* gas-phase reaction YCl2(OH) → YCl2 + OH: ωB97M(2)//PBE0-D3(BJ) (remark: not checked against measurements) bond dissociation enthalpy (BDE) at 298 K 537.0 kJ/mol
* the gas-phase reaction ZrCl3(OSiMe3) → ZrCl3 + OSiMe3: PBE0-D3(BJ) (remark: not checked against measurements) bond dissociation enthalpy (BDE) at 298 K 545.9 kJ/mol, entropy of reaction at 298 K and 1 bar 179 J/(mol K)
* gas-phase reaction AlMe2(CH2SiMe3) → AlMe2 + CH2SiMe3: PBE0-D3(BJ) (remark: not checked against measurements) bond dissociation enthalpy (BDE) at 298 K 340.0 kJ/mol, entropy of reaction at 298 K and 1 bar 188 J/(mol K)
* gas-phase reaction YCl3(NHMe2) → YCl3 + HNMe2: CCSD(T)//PBE0-D3(BJ) (remark: not checked against measurements) bond dissociation enthalpy (BDE) at 298 K 168.2 kJ/mol
* gas-phase reaction Ta(CH2SiMe3)Cl4 → TaCl4 + CH2SiMe3: ωB97M(2)//PBE0-D3(BJ) bond dissociation enthalpy (BDE) at 298 K 257.3 kJ/mol
* gas-phase reaction Mo(NtBu)2H2 → Mo(NtBu)2H + H: PBE0-D3(BJ) (remark: not checked against measurements) bond dissociation enthalpy (BDE) at 298 K 292.6 kJ/mol, entropy of reaction at 298 K and 1 bar 124 J/(mol K)
* gas-phase reaction SnCl3(StBu) → SnCl3 + StBu: PBE0-D3(BJ) (remark: not checked against measurements) bond dissociation enthalpy (BDE) at 298 K 269.7 kJ/mol, entropy of reaction at 298 K and 1 bar 182 J/(mol K)
* gas-phase reaction PdCl2(cod) → PdCl2 + cod, cod: 1,5-cyclooctadiene: ωB97M(2)//PBE0-D3(BJ) (remark: not checked against measurements; spin-orbit coupling is treated only roughly) bond dissociation enthalpy (BDE) at 298 K 305.9 kJ/mol
* gas-phase reaction HfCl3(OMe) → HfCl2(OMe) + Cl: PBE0-D3(BJ) (remark: not checked against measurements) bond dissociation enthalpy (BDE) at 298 K 505.2 kJ/mol, entropy of reaction at 298 K and 1 bar 155 J/(mol K)
* gas-phase reaction GeCl3(NiPr2) → GeCl3 + NiPr2: CCSD(T)//PBE0-D3(BJ) (remark: not checked against measurements) bond dissociation enthalpy (BDE) at 298 K 308.6 kJ/mol
* gas-phase reaction TaF4(OSiMe3) → TaF4 + OSiMe3: CCSD(T)//PBE0-D3(BJ) (remark: not checked against measurements) bond dissociation enthalpy (BDE) at 298 K 537.8 kJ/mol
* gas-phase reaction SiCl3(StBu) → SiCl3 + StBu: CCSD(T)//PBE0-D3(BJ) (remark: not checked against measurements) bond dissociation enthalpy (BDE) at 298 K 362.7 kJ/mol
* gas-phase reaction MoCp2H2 → MoCp2H + H: PBE0-D3(BJ) (remark: not checked against measurements) bond dissociation enthalpy (BDE) at 298 K 269.0 kJ/mol, entropy of reaction at 298 K and 1 bar 124 J/(mol K)
* gas-phase reaction Zn(mmp)2 → Zn(mmp) + mmp, mmp: 1-methoxy-2-methyl-2-propoxo: ωB97M(2)//PBE0-D3(BJ) (remark: not checked against measurements) bond dissociation enthalpy (BDE) at 298 K 408.9 kJ/mol
* gas-phase reaction SnCl2(thf) → SnCl2 + THF, thf: tetrahydrofuran: ωB97M-V//PBE0-D3(BJ) (remark: not checked against measurements) bond dissociation enthalpy (BDE) at 298 K 85.5 kJ/mol, Gibbs free energy of reaction at 298 K and 1 bar 37 kJ/mol, Gibbs free energy of reaction at 500 K and 1 bar 2 kJ/mol, Gibbs free energy of reaction at 700 K and 1 bar -32 kJ/mol
* the gas-phase reaction PH2Et → PH2 + Et: r2SCAN-D4//PBE0-D3(BJ) bond dissociation enthalpy (BDE) at 298 K 264.0 kJ/mol